Computed values

[SevenNet-l3i5 (machine-learned potential)] lutetium copper cobalt arsenide (LuCuCoAs₂) (F222): average volume per atom = 16.3 Å³/atom
[BLYP] intermetallic Zr₂RuRh (Amm2) (remark: doubtful: the cell and its end members may not have kept one structure): mixing energy relative to ZrRh and ZrRu in the Cmcm structure = -19.68 meV/atom
[HISS+SOC] intermetallic CaMgAu₂(110) slab (P4/mmm), 12.1 Å film: work function = 3.37 eV
[HISS] CoAsS (Pmn21), (010) surface, 13.6 Å film: calculated band gap E_g = 0.00 eV; vs lab value: bulk CoAsS (cobaltite, Pca21): band gap = 0.6 eV (298 K)
[DFT (PBEsol)] intermetallic Ti₂TaNb₃ (P-1): θ_D from the mean sound velocity = 274.7 K
[DFT (PBEsol)] intermetallic Sr₂Au₄ZnAl₃ (P-4m2): enthalpy of formation = -0.61 eV per atom
[hybrid DFT (HSE06)] ScHf4Zn5 (P4/mmm), (110) surface, 9.2 Å film: near-Fermi-level density of states (DOS, window half-width ≈ 0.2 eV) = 0.564 states/eV per atom
[vdW-DF3-opt1] tantalum boride (Ta₃B₂) (P4/mbm), point defect Nb_Ta (12-fold site), 1 in 24 (remark: doubtful: it includes the strain energy of another functional's geometry): ΔE_sub = 0.04 eV
[MACE-MPA-0 (machine-learned potential)] Hg8SeS3Te4 (C2): B_0 = 36 GPa
[HISS+SOC] strontium zinc bismuth antimonide (SrZnBiSb) (I4/mmm), (100) facet, 9.0 Å film: calculated band gap E_g = 0.00 eV
[OFR2] intermetallic Mg₇Au (Fm-3m), point defect Nᵢ×, 64-atom cell (remark: doubtful: the cell's symmetry or starting geometry may have kept it from a lower structure): near-Fermi-level density of states (DOS, window half-width ≈ 0.4 eV) = 0.415 states/eV per atom
[DFT (r2SCAN)] intermetallic Ru₂Co₃NiAl₆ (Pmmm), point defect V_Al× (next to 6 Al, 4 Co, 2 Ni and 2 Ru), 24-atom cell, from the pure elements: E_f = 3.86 eV